DFT results

- GaN(10-10), with one F on each top Ga and one H on each top N, band of the N-H stretch of hydrogen-bonded NH bonded to three Ga (6 modes per cell), 1.0 nm² cell: r2SCAN+rVV10 (remark: not checked against measurements) IR band intensity per simulation cell (electric field along the surface normal) 110 km/mol
- Si(110) slab with H atoms on the remaining surface sites, band of the bend of SiH bonded to three Si (6 modes per cell) at the reacting site before the step Cl* + H* → HCl(g) (at two bonded surface atoms (Si-Cl and Si-H)), 1.3 nm² cell: PBEsol (remark: not checked against measurements) IR band intensity per simulation cell (electric field along the surface normal) 2.9 km/mol
- Ge(110) slab with H atoms on the remaining surface sites, band of the rock of GeH3 bonded to Ge (2 modes per cell) at the reacting site before the step GeH3* → GeH* + H2(g) (at two bonded surface atoms (Ge-GeH3 and Ge-H)), 1.4 nm² cell: PBEsol (remark: not checked against measurements) IR band intensity per simulation cell (electric field along the surface normal) 2.0 km/mol
- hydroxylated monoclinic HfO2(-111) with terminal and bridging OH densities of 2.3 and 2.3 nm⁻² respectively, band of the antisymmetric C-H stretch of CH3 bonded to N (the lower in wavenumber of 2 such; one mode per cell) at the reacting site after the step O-H* + SiMe2(NMe2)2 → O-SiMe2(NMe2)* + HNMe2, 1.3 nm² cell: r2SCAN+rVV10 (remark: not checked against measurements; the product may have lower forms) IR band intensity per simulation cell (electric field along the surface normal) 6.9 km/mol
- a-SiO2 (4.1 OH/nm²), band of the antisymmetric Mo-O stretch of O bonded to Mo and Si (mixed with the Si-O stretch of OH bonded to Si; one mode per cell) at the reacting site after the step O-H* + O-MoCl4* → (O)2MoCl3* + HCl (earlier: MoCl5 binds at O-H and loses Cl as HCl), 1.5 nm² cell: rev-vdW-DF2 (remark: not checked against measurements; one small patch, and a learned potential made the glass; the product may have lower forms) IR band intensity per simulation cell (electric field along the surface normal) 0.8 km/mol
- NH2/NH-terminated β-Si3N4(0001) (6.0 NH2 nm⁻², 6.0 NH nm⁻²), band of the symmetric N-H stretch of weakly hydrogen-bonded NH2 bonded to Si (4 modes per cell) at the reacting site before the step N-H* + SiMe3(NMe2) → N-SiMe2(NMe2)* + CH4, 1.5 nm² cell: r2SCAN+rVV10 (remark: not checked against measurements) IR band intensity per simulation cell (electric field along the surface normal) 0.0 km/mol
- clean Si0.25Ge0.75(001)-2×1, band of the twist of SiH2 bonded to two Si (mixed with the wag of SiH2 bonded to two Si; rock of SiH3 bonded to Si; one mode per cell) at the reacting site after the step Si2H6(g) → Si2H5* + H* (at the two atoms of one dimer (bare Si and bare Si)), 2.5 nm² cell: r2SCAN+rVV10 (remark: not checked against measurements; this method's intensities are noisy on Si and Ge, and weak ones by twofold or more; the product may have lower forms) IR band intensity per simulation cell (electric field along the surface normal) 3.8 km/mol
- hydroxylated (0001) surface of α-Al2O3 at a bridging OH coverage of 15.3 nm⁻², band of the umbrella of CH3 bonded to C (2 modes per cell) at the reacting site after the step O-H* + Hf(MeCp)2Me(OMe) → O-Hf(MeCp)2(OMe)* + CH4, 1.4 nm² cell: rev-vdW-DF2 (remark: not checked against measurements; the product may have lower forms) IR band intensity per simulation cell (electric field along the surface normal) 0.1 km/mol